| formula | space group | system | theory | electronic density of states near the Fermi level (within about 0.4 eV) [states/eV per atom] |
|---|---|---|---|---|
| rhombohedral PdAu2Zn2 intermetallic | R-3m | neutral Au_Zn center, supercell size: 35 atoms | r2SCAN | 0.232 |